| compound | system | method | remark | ¹⁷O quadrupolar coupling constant C_Q [MHz] |
|---|---|---|---|---|
| amorphous InGaZnO4 | O atom (bonded to 3 In and 1 Ga at 1.99 to 2.35 Å), non-defective cell, melt-quench realization 7 | r2SCAN with semicore states | such values missed their lab check; a learned potential made the glass | 3.43 |